{"compound": "orthorhombic Ca₂Au₉Zn₃", "space_group": "C222", "method": "r²SCAN", "ρλ product along the least favorable axis [×10⁻¹⁶ Ω m²]": 17.8}
{"compound": "rhombohedral SrB₂Se₄", "space_group": "R3̄", "method": "r²SCAN+rVV10", "shortest B–Se bond length [Å]": 1.93, "shortest Sr–Se bond length [Å]": 3.13}
{"compound": "monoclinic La₄BBr₅", "space_group": "C2/m", "method": "r²SCAN+rVV10", "average volume per atom [Å3/atom]": 31.8}
{"compound": "orthorhombic Sc₂Au₃In₅", "space_group": "Cmc2₁", "method": "r²SCAN", "number of 3d electrons per scandium atom in filled states": 1.8, "centre of gravity of the occupied Sc 3d states with respect to the Fermi energy [eV]": -1.78, "number of 5d electrons per gold atom in filled states": 9.5, "centre of gravity of the occupied Au 5d states with respect to the Fermi energy [eV]": -5.39, "number of 5s electrons per indium atom in filled states": 1.2, "centre of gravity of the occupied In 5s states with respect to the Fermi energy [eV]": -5.95}